First-principles data

F⁻-induced Si–O bond scission in the SiO$_{2}$ model cluster Si(OSiH$_{3}$)F$_{2}$-OSiH$_{3}$ in water, associative pathway, 4 additional explicit waters, etchant concentration 1 mol/L; LC-ωPBE-D3(BJ)/SMD//B3LYP-D4 (remark: this method missed its lab check); maximum Gibbs energy rise from the reactants or any minimum to a later transition state at 25 °C 44.9 kJ mol⁻¹; log10 of the per-bond transition state theory rate in s⁻¹ at 25 °C in 1 M etchant 4.9
amorphous SiO2 with 4.1 OH per nm², band of the bend of CH bonded to two C and Ru (mixed with the C-C stretch of CH bonded to two C and Ru; the 2nd highest in wavenumber of 4 such; 2 modes per cell) at the reacting site before the step O-H* + O-Ru(C5H5)* → (O)2Ru* + CpH (earlier: RuCp2 binds at O-H and loses Cp as CpH), 1.5 nm² cell; GGA-PBEsol (remark: such values missed their lab check in r2SCAN+rVV10; one small patch, and a learned potential made the glass); harmonic vibrational frequency (intensity-weighted average) 1024 cm⁻¹
gaseous WCl5(OSiMe3)⁺, doublet, cation of: pentachloro(trimethylsiloxo)tungsten; ωB97X-D3(BJ) (remark: the ion is at best metastable); ZPE correction 3.356 eV
a-SrTiO$_{3}$, reaction Sr-O + H2 → Sr-H + H-O of one molecule with one Sr-O bond, mean of representative bonds, n = 3; rev-vdW-DF2 on r2SCAN+rVV10 geometries (remark: barely checked against measurements; a learned potential made the glass; probably about 0.2 eV too low, to judge by coupled cluster on molecules; the search is unsure in glasses with a metal; reducing the cations instead may be far more favourable; many such bonds gave no path; at some sites the attacked bond doesn't fully break); reaction barrier measured from the free molecule and the empty glass 1.75 eV
hexagonal ruthenium (P6$_{3}$/mmc), interstitial oxygen atom paired with a substitutional phosphorus atom on the ruthenium site, separated by 2.98 Å, 3 host atoms adjacent to both, 4 Ru around O, 96-site supercell; RPBE on rescaled r2SCAN geometries (remark: not checked against measurements); binding energy (positive for attraction) -0.122 eV
cubic cobalt (Fm$\bar{3}$m), pair of N atoms occupying interstitial sites, 108-site supercell, N–N distance 4.31 Å, no shared host neighbors, each N coordinated by 6 Co; RPBE on rescaled r2SCAN geometries (remark: not checked against measurements); binding energy (positive for attraction) -0.044 eV
Zn in place of one Si atom in the top plane of the Si/Ti-terminated TiSi(210) surface, axes b < c < a; RPBE on rescaled rev-vdW-DF2 geometries (remark: the same calculation in rev-vdW-DF2 missed its lab check on pure metals); E$_{sub}$ (Zn replacing Si, solid Zn and Si as references) 1.46 eV; segregation energy relative to the equivalent site 5.0 Å below the surface (negative if this site is favored) 0.27 eV
polar Pca2_1 ZrO$_{2}$(001) slab between the Ti faces of two TiN(111) electrodes shorted together, 8 cation planes thick, rock-salt TiN strained to fit the film, abrupt single-domain model, polarization counted from cubic fluorite, with 1/2 O removed and 1/2 N added for each outermost cation at its top interface, polarized away from the top interface; r2SCAN+rVV10 (remark: not checked against measurements; a band edge is near the Fermi level in r2SCAN+rVV10, so carriers may spill into the film); out-of-plane polarization P$_{z}$ of the film's central structure, evaluated at zero field with cubic fluorite as the reference 45.0 μC/cm²; electric displacement field at the center of the film 43.0 μC/cm²
gallium zinc oxide (amorphous, 1 Ga per 1 Zn), O atom (bonded to 2 Ga and 1 Zn; 2.81 Å from the defect) at interstitial H (charge -1; as H on metal; nearest metals Zn at 1.6 Å, Zn at 1.8 Å, Ga at 3.1 Å, Ga at 3.2 Å and Zn at 3.3 Å); HSE06 on r2SCAN geometries (remark: such values missed their lab check; a learned potential made the glass; usually not the lowest form at this charge); ¹⁷O quadrupole coupling constant (C_Q) 6.10 MHz
gas-phase formation of WBr4I and HBr from WBr5 and HI by protonolysis; r2SCAN-D4//ωB97X-D3(BJ) (remark: the same calculation in ωB97M-V missed its lab check on transition metals' reaction enthalpies; strong spin-orbit coupling is left out); enthalpy of reaction at 298 K 1.5 kJ mol⁻¹
γ-InSe (R3m) doped with P on 3.12% of the Se sites (5.3×10²⁰ cm⁻³), bulk, neutral dopants in a periodic supercell, site with 3 In neighbors below the layer midplane (along z), pristine r2SCAN+rVV10 lattice constants, 3m site symmetry, SOC neglected; HSE06 on r2SCAN+rVV10 geometries (remark: not checked against measurements; another form is close in energy, and other methods may prefer it); depth of the Fermi level below the VBM 0.292 eV; E$_{C}$ − E$_{F}$ 1.273 eV
SiOₓ (amorphous, x = 1.5, cell formula Si$_{44}$O$_{66}$), one Ar atom, most stable site in a single supercell, center 3.01 Å from the nearest unperturbed host atom, shortest guest–host distance d(Ar–O) = 3.06 Å, static; r2SCAN+rVV10 (remark: the glass is a bond-switching model); highest harmonic vibrational wavenumber of the guest in the rigid glass 100 cm⁻¹; 2nd highest harmonic frequency of the guest (host atoms fixed) 50 cm⁻¹; ω$_{harm}$ of the guest (3rd highest mode, fixed host) 50 cm⁻¹
(100)-oriented nickel with a clean surface, etch step XeF2(g) → F (on 2 Ni) + XeF (on 2 Ni) (XeF2 breaking its Xe-F bond), 0.96 nm² slab cell; r2SCAN+rVV10 (remark: not checked against measurements); reaction energy from the separated reactants to the product -3.08 eV
indium gallium oxide (amorphous, 1 In per 2 Ga), O atom (bonded to 1 In and 3 Ga; 3.82 Å from the defect) at interstitial H (charge +1; as a hydroxyl; nearest metals Ga at 2.4 Å, In at 2.6 Å, Ga at 3.1 Å, Ga at 3.2 Å and In at 3.2 Å); LAK on r2SCAN geometries (remark: such values missed their lab check; a learned potential made the glass; includes a lasting rearrangement of the glass); ¹⁷O quadrupole coupling constant (C_Q) 1.91 MHz
alpha-Al2O3 (R-3c), Y on Al's site next to Zn on Al's site, charge 0, spin 1/2, about C1 symmetry, nucleus: Al with 6 O at 1.85 to 1.96 Å, 1.92 Å from the atom with the most spin; PBEsol on HSE06 geometries (remark: the isotropic part lacks core polarization); isotropic hyperfine parameter a for ²⁷Al -13.1 MHz; ²⁷Al dipolar hyperfine coupling b (A$_{∥}$ = a$_{iso}$ + 2b) 0.97 MHz
trigonal ditantalum nitride (P$\bar{3}$1m), interstitial argon diffusion, along [001], the slowest diffusion direction; r2SCAN + harmonic transition-state theory (remark: not checked against measurements; the lowest interstitial has a host atom off its site, which may take a high barrier to reach; in the undisturbed crystal it would dissolve less, bind to vacancies more strongly and perhaps move faster; the small cell strains the saddle, raising its energy; most of the impurity would be trapped at vacancies, so a measured diffusivity would be lower); base-10 logarithm of the diffusivity D (m²/s) at 100 °C -25.3; base-10 logarithm of the diffusivity D (m²/s) at 400 °C -17.1; base-10 logarithm of the diffusivity D (m²/s) at 800 °C -13.3; effective activation energy of diffusivity, −k$_{B}$ d(ln D)/d(1/T), at 400 °C 1.35 eV; log10 of the diffusion pre-exponential factor D$_{0}$ (m²/s) at 400 °C -7.0
NbAl3 (I4/mmm), D022 structure, in shear on (010) along [100], other stresses relaxed; r²SCAN; frequency of the softest non-translational phonon mode in a small supercell under 24.5% shear strain (negative values denote imaginary modes) 0.99 THz
amorphous indium gallium zinc oxide with an atomic ratio of In:Ga:Zn = 1:4:1, O atom (bonded to 3 Ga at 1.88 to 1.90 Å), melt-quench model no. 6, without defects; r²SCAN (remark: such values missed their lab check; a learned potential made the glass); ¹⁷O quadrupole coupling constant (C_Q) 6.22 MHz; quadrupole asymmetry parameter η 0.30
indium zinc oxide (amorphous, 5 In per 1 Zn), In atom (bonded to 5 O; 3.36 Å from the defect) at interstitial H (charge -1; as a hydroxyl; nearest metals In at 2.6 Å, In at 3.0 Å, In at 3.0 Å, In at 3.3 Å and In at 3.3 Å); r²SCAN (remark: not checked against measurements; a learned potential made the glass; the structure isn't a minimum in HSE06; it may ionize in a larger cell; metals trap two of the electrons, and in HSE06 such forms are almost never as stable as charge +1; includes a lasting rearrangement of the glass; without the cell's charged background, about 0.2 eV higher per unit of positive charge; with the core hole its sign may differ); initial-state In 1s binding energy relative to the average for indium in the defect-free film 0.24 eV; ΔE$_{B}$(In 1s, initial state) with respect to the same site in the defect-free cell 0.05 eV
amorphous InGaZnO4 of low density (5.24 g/cm³), O atom (neighbours Zn at 1.95 Å (which has 4 O), Zn at 1.95 Å (4 O), In at 2.14 Å (6 O), In at 2.29 Å (4 O); 3.68 Å from the defect) at an O vacancy holding one H (charge -1; as H on metal; the missing O was bonded to 2 In and 1 Zn; nearest metals In at 1.5 Å, In at 1.8 Å, Zn at 2.1 Å, Ga at 3.3 Å and Zn at 3.5 Å); HSE06 on r2SCAN geometries (remark: such values missed their lab check; a learned potential made the glass; it may ionize in a larger cell; metals trap two of the electrons, and in HSE06 such forms are almost never as stable as charge +1); ¹⁷O quadrupole coupling constant (C_Q) -1.90 MHz; quadrupole asymmetry parameter η 0.60
[Hf(C$_{6}$H$_{4}$NO$_{2}$)(OH)$_{5}$]2- in aqueous media, pentagonal bipyramidal, singlet, ligand bound by 1 carboxyl O and 1 ring N; ligand, in any protonation state: picolinate; ωB97M-V/SMD//B3LYP-D4 with no outer waters; net atomic charge of hafnium from intrinsic atomic orbitals 1.60 e; intrinsic atomic orbital charge on the picolinate ligand -0.61 e; IAO charge per coordinated OH group (avg.) -0.60 e; q$_{IAO}$(most positive H) 0.372 e
SiGe (F-43m) with Mn on 3.12% of the Ge sites (7.3×10²⁰ cm⁻³), ordered alloy, periodic array of neutral dopants, at the undoped r2SCAN lattice, no spin-orbit coupling; TASK on r2SCAN geometries (remark: not checked against measurements; its carriers are neither clearly free nor bound; the valence band edge is ill-defined); dopant-induced shift ΔE of the lowest-lying sublevel of the majority-spin valence-band edge -0.493 eV; spectral weight of the lowest majority-spin VBM-derived level 40 %; doping-induced shift of the second-lowest level of the split valence band edge (majority spin) 0.580 eV; spectral weight of the next-to-lowest majority-spin level formed by the splitting of the top of the valence band 58 %
Ta$_{2}$O$_{5}$ (amorphous, OH surface density 4.7/nm²), etch step *Ta + *OH + HF(g) + H2O(g) → *Ta-F + H2O(g) + H2O(g) (HF turning OH into H2O, with H2O as the proton's relay), at a site with one Ta that starts bonded to O at 1.88, O at 1.89, O at 1.90, O at 1.91 and O at 2.05 Å, 1.27 nm² cell; rev-vdW-DF2//r2SCAN+rVV10 (remark: not checked against measurements; one patch of a glass that a learned potential made; the saddle may be that of another motion; the surface is metastable, as it has a lower form); barrier height ΔE‡ above the adsorbed pre-reaction complex 0.36 eV; saddle-point energy relative to the separated-reactant asymptote -1.11 eV; reverse barrier height measured from the adsorbed product state 0.76 eV
hydroxylated monoclinic ZrO2(001), with 7.5 bridging OH per nm², reaction O-H* + SiH3(NiPr2) → O-SiH3* + HNiPr2 (first ligand exchange), 1.07 nm² cell; RPBE//r2SCAN+rVV10 (remark: r2SCAN+rVV10 missed its lab check on barriers; other bonds change too; the saddle may be that of another motion); energy barrier, largest rise from a minimum to a saddle point 0.52 eV; saddle-point energy relative to the reactant asymptote 1.03 eV; back-reaction barrier, largest climb from a minimum to a saddle point 0.83 eV; overall energy barrier including desorption (largest rise from any state to a subsequent one) 1.03 eV